Calculated properties

Cd4SnS5 (space group I4/mmm) / AM05 / DOS within ~0.2 eV of EF 0.111 states/eV per atom
Cr₄C₅ (space group I4/m) / PBEsol / DOS within ~0.2 eV of EF 0.787 states/eV per atom / Voigt–Reuss–Hill shear modulus 88.68 GPa / aggregate Young's modulus Y (VRH) 241.5 GPa / elastic stiffness coefficient c11 380.8 GPa / elastic stiffness coefficient c12 313.0 GPa / elastic stiffness coefficient c13 151.0 GPa
TaAu₂ (space group P6₃/mmc) / r2SCAN / DOS within ~0.2 eV of EF 0.618 states/eV per atom
RuAu₃ (space group Cmmm), lattice parameters set to RuRh₃ values / optB86b-vdW / DOS within ~0.2 eV of EF 0.809 states/eV per atom / mean Fermi velocity ⟨vF⟩ 3.852 10⁵ m/s